r2SCAN+rVV10 predicts that a neutral Ta vacancy (next to 12 Fe and 4 Ta) in MgTa3Fe8 in P3m1 (36-atom cell, from the pure elements) (remark: doubtful: it includes the strain energy of another functional's geometry) has an E_form of 3.69 eV.
PBEsol predicts that neutral V_Hf in HfN6Ta5 in P-3m1 (vs. pure elements, 48 atoms/cell) has an E_form of 2.65 eV.
r²SCAN gives neutral V_C (site 3 of 4) in C8Si7Sn in C2 (vs. pure elements, 48 atoms/cell) (remark: doubtful: the run may have ended in a false, metastable or unconverged electronic or spin state) an E_form of 4.94 eV.
r²SCAN predicts that neutral Cu_i in MgSSe7Zn7 in Cm (vs. pure elements, 32 atoms/cell) (remark: doubtful: it includes the strain energy of another functional's geometry) has an E_form of 3.03 eV.
PBEsol gives neutral H_i in AlFe8 in I4/mmm (27-atom simulation cell, Al-rich chemical potentials) an E_form of 0.03 eV.
PET-OMat-S (machine-learned potential) gives a neutral Te-on-Se antisite in Cd5Se2Te3 in Imm2 (30-atom cell, from the pure elements) an E_form of 0.33 eV.
PBEsol predicts that neutral O_i in AlGa5N6 in Pmm2 (vs. pure elements, 48 atoms/cell) has an E_form of 1.60 eV.
r²SCAN predicts that neutral Ge_i in Ca2FeGe3Ir4 in P-4m2 (vs. pure elements, 30 atoms/cell) (remark: not the ground state; doubtful) has an E_form of 1.96 eV.
PET-OMat-S (machine-learned potential) gives neutral V_Co (next to 1 Al and 7 Ga) in AlCo6Ga5 in Cmmm (vs. pure elements, 36 atoms/cell) an E_form of 0.51 eV.
WC predicts that neutral V_Zr in Zn3Zr2 in P4/mbm (30-atom simulation cell, Zr-rich chemical potentials) (remark: doubtful: it includes the strain energy of another functional's geometry) has an E_form of 3.88 eV.
r2SCAN+rVV10 predicts that neutral v_Te (next to 1 V and 2 Zr) in a sheet of Te4VZr (vs. pure elements, 36 atoms/cell) (remark: doubtful: it includes the strain energy of another functional's geometry) has an E_form of 1.63 eV.
N12 gives a neutral Te interstitial in HgZnTe2 in C222 (24-atom cell, from the pure elements) (remark: doubtful: it includes the strain energy of another functional's geometry) an E_form of 1.88 eV.
BEEF-vdW gives neutral Sn_Ag in AgMgSn in F-43m (vs. pure elements, 24 atoms/cell) (remark: doubtful) an E_form of 0.43 eV.
BEEF-vdW gives neutral V_Sr in AtBaBiSr in R3m (vs. pure elements, 28 atoms/cell) (remark: doubtful: it includes the strain energy of another functional's geometry) an E_form of 3.20 eV.
PBEsol gives neutral V_B (site 3 of 3) in B4MoNbTa2 in Amm2 (vs. pure elements, 24 atoms/cell) an E_form of 2.34 eV.
r²SCAN predicts that neutral S_Se in S3Sc4Se in Cmmm (vs. pure elements, 32 atoms/cell) has an E_form of -0.54 eV.
r2SCAN+SOC gives neutral Au_i in AlAu3Pd in C2/m (vs. pure elements, 30 atoms/cell) (remark: doubtful: it includes the strain energy of another functional's geometry) an E_form of 2.27 eV.
HSE06 predicts that neutral V_Cr in C2CrN2Ti3 in P4mm (vs. pure elements, 32 atoms/cell) (remark: doubtful: it includes the strain energy of another functional's geometry) has an E_form of 3.08 eV.
SCAN+rVV10 gives neutral V_Cd (site 7 of 7) in Cd7Se5Te2 in R3m (vs. pure elements, 42 atoms/cell) (remark: doubtful: it includes the strain energy of another functional's geometry) an E_form of 3.31 eV.
PET-OMAD-S (machine-learned potential) predicts that neutral V_In in InPd2Zn in P4/mmm (vs. pure elements, 32 atoms/cell) has an E_form of 1.13 eV.
HSE06 gives neutral V_Sb in AsSbSc2 in P63/mmc (vs. pure elements, 32 atoms/cell) (remark: doubtful: it includes the strain energy of another functional's geometry) an E_form of 3.14 eV.
PBEsol gives a neutral Si vacancy (4-fold site) in Ca2Cu4GaSi3 in P-4m2 (30-atom cell, from the pure elements) (remark: doubtful) an E_form of 1.83 eV.
r2SCAN+SOC predicts that neutral V_Pt in HfPdPtSc in F-43m (vs. pure elements, 32 atoms/cell) (remark: doubtful: it includes the strain energy of another functional's geometry) has an E_form of 3.25 eV.
HSE06 gives a neutral F interstitial in W3SnS7Se in P3m1 (36-atom cell, from the pure elements) (remark: doubtful: it includes the strain energy of another functional's geometry) an E_form of 1.63 eV.
PET-OMAD-S (machine-learned potential) predicts that neutral V_S in HfSSi in P4/nmm (vs. pure elements, 24 atoms/cell) has an E_form of 3.57 eV.
r2SCAN+D3(BJ)-ATM predicts that neutral P_In (site 2 of 3) in GaIn7P8 in Fmm2 (vs. pure elements, 32 atoms/cell) has an E_form of 2.77 eV.
LDA gives a neutral Pt-on-Sn antisite in HfSnPtS6 in P3m1 (36-atom cell, from the pure elements) (remark: doubtful: it includes the strain energy of another functional's geometry) an E_form of -0.27 eV.
MACE-MPA-0 (machine-learned potential) gives a neutral Al-on-Sc antisite in ScPt6Al in P4/mmm (32-atom cell, from the pure elements) an E_form of 1.48 eV.
r²SCAN predicts that neutral Co_i in Co3MoSi5 in I-4m2 (vs. pure elements, 36 atoms/cell) has an E_form of -0.21 eV.
PET-MAD-S 1.6 (machine-learned potential) predicts that neutral V_Pt (next to 6 Se) in Pt2S3Se5Sn2 in P3m1 (vs. pure elements, 48 atoms/cell) (remark: doubtful: it includes the strain energy of another functional's geometry) has an E_form of 3.76 eV.
PBEsol gives neutral V_Te in Hg4S2SeTe in I-42m (vs. pure elements, 32 atoms/cell) an E_form of 1.50 eV.
LAK predicts that neutral C_i in nickel digermanide in Fm-3m (24-atom simulation cell, Ni-rich chemical potentials) (remark: doubtful: it includes the strain energy of another functional's geometry) has an E_form of 4.72 eV.